crystal & theory & remark & reaction energy with each species adsorbed separately [eV] \\
\hline
dissociation of Mo(cyclo[CCHCHCHCH])* into Mo* and cyclo[CCHCHCHCH]* on the Si-terminated Mo3Si(110) surface & RPBE//rev-vdW-DF2 & this method puts whole depositions too far uphill & 1.67 \\